Calculated properties

Compound, Space group, System, measured, Functional, Remark, Workfunction [eV]
NiCoFe (11-20), "P3m1, No. 156", d_slab = 3.7 Å, -, PBEsol, -, 4.47
C, -, "Li substituting for C in a sheet, 2.08% Li", -, r²SCAN, doubtful, 4.43
PbS, -, "(001) surface slab, approximately 15 Å thick, with Cd on the outermost Pb sites", -, r²SCAN, -, 4.75
Ti2ZrN3 (010), "Immm, No. 71", d_slab = 8.8 Å, -, PBEsol, -, 2.72
MgSc2Ga2, P4/mbm, "(100) surface, 7.2 Å film", -, LDA, -, 3.78
PdPtSi2 (010), "Pmn2_1, No. 31", d_slab = 11.1 Å, -, PBEsol, -, 4.92
TiTaC2 (110), "P4/mmm, No. 123", d_slab = 4.4 Å, -, PBE, -, 3.54
AuPd, -, "(11-20) surface slab, ≈7-Å-thick layer, film plane {110} in the underlying cubic frame, outermost Pd exchanged for Pt", -, PBE, -, 5.07
CsCl-type RuSi, Pm-3m, "(110) surface, 6.2 Å film", -, PBE, -, 4.86
CuAl, -, "(001) surface slab, slab thickness of about 13 Å, indexed in the ordered cell, Cu atoms nearest the surface replaced with Au", -, PBE+D3(BJ), -, 4.44
Ti, Fm-3m, "(111) surface, 14.2 Å film", Ti (P63/mmc): work function = 4.3 eV (typical literature value), PBE, -, 4.48
ordered Hf0.5Ti0.5Si, -, "(010) surface slab, ~10 Å thick, indexed on the ordered crystal's axes", -, PBE, -, 3.94